Formula, Space group, System, Functional, Remark, Result
gaseous ZrCl2(NMe2), -, name: dichloro(dimethylamido)zirconium, G0W0@ωB97X-D3(BJ)//ωB97X-D3(BJ), not checked against measurements, "binding energy of occupied level 19 (counted from the highest, with levels of like energy grouped) 37.5 eV"
wurtzite beryllium oxide, P63mc, "substitutional Ga on the Be site (Ga_Be), q = -1, defect density 1×10²⁰ cm⁻³, without phonon-carrier scattering, orientational average", PBEsol (partly with r²SCAN force constants) + T-matrix and Boltzmann transport, the same calculation in r2SCAN missed its lab check on dopants that give free carriers; the defect's scattering is probably a little low, lattice thermal conductivity at 300 K (with only the defect's force-constant change) 135 W/(m K)
gas-phase conversion of Si(OCH3)(OH)3 to Si(OH)4 via protonolysis by H2O with release of CH3OH, -, -, ωB97M-V//ωB97X-D3(BJ), -, Eckart tunneling factor at the highest transition state (100 °C) 1.7; Eckart tunneling factor at the highest transition state (200 °C) 1.4; Eckart tunneling factor at the highest transition state (300 °C) 1.2; Eckart tunneling factor at the highest transition state (400 °C) 1.2
NbAl3, I4/mmm, "Ta migration by the vacancy mechanism, on Al's site, paired with a vacancy of Al, rich limits set by the pure elements or spontaneous vacancies, ignoring other compounds", PBEsol on r²SCAN geometries, the same calculation in r2SCAN missed its lab check; an upper bound; diffusion in real samples may be far faster, activation energy of diffusion with equilibrium vacancies (Nb-rich) 2.56 eV; activation energy of diffusion with equilibrium vacancies (Al-rich) 3.13 eV